At the a collision-limit estimate on PBE0-D3(BJ) level, the gas-phase reaction BCl2(OEt) → BCl(OEt) + Cl (remark: not checked against measurements) shows a log10 of an upper bound on the high-pressure rate constant in s⁻¹ (200 °C) of -37.1, a log10 of an upper bound on the high-pressure rate constant in s⁻¹ (300 °C) of -27.6 and a log10 of an upper bound on the high-pressure rate constant in s⁻¹ (400 °C) of -20.9.
At the ωB97X-D3(BJ) level, gaseous AsOI2 (name: diiodooxoarsenic) shows a Hirshfeld charge on the As atom of 0.36 e, a Hirshfeld charge on the O atom of -0.33 e, a Hirshfeld charge on each I atom of -0.01 e, a Hirshfeld spin population on the As atom of 0.28, a Hirshfeld spin population on the O atom of 0.31 and a Hirshfeld spin population on each I atom of 0.20.
At the HSE06 on r2SCAN geometries level, an In atom (neighbours O at 2.06, 2.06, 2.09 and 2.11 Å; nearest metal Zn at 3.24 Å; 5.4 Å from the defect) at an O vacancy (charge +1; the missing O was bonded to 1 In, 1 Ga and 2 Zn; nearest metals In at 1.9 Å, Zn at 2.3 Å, Zn at 2.4 Å, Ga at 2.7 Å and Zn at 3.6 Å) in low-density non-crystalline InGaZnO<sub>4</sub> (mass density 5.24 g/cm³) (remark: not checked against measurements; a learned potential made the glass; this method's Ga and In couplings were 30 to 70% too small in two measured radicals; the isotropic part lacks core polarization; this form is never the stable one in HSE06) shows an isotropic ¹¹⁵In hyperfine coupling of 138 MHz, a principal ¹¹⁵In hyperfine value (smallest in size) of 135 MHz, a principal ¹¹⁵In hyperfine value (middle in size) of 135 MHz and a principal ¹¹⁵In hyperfine value (largest in size) of 144 MHz.
According to RPBE//rev-vdW-DF2, SiF<sub>3</sub>CH<sub>3</sub> adsorbed on the Si-terminated Mo<sub>3</sub>Si(110) surface (remark: the same calculation in rev-vdW-DF2 missed its lab check) has an adsorption energy (negative if bound) of 0.15 eV and a formation energy (against CH4(g), SiH4(g), HF(g) and H2(g)) of -3.22 eV.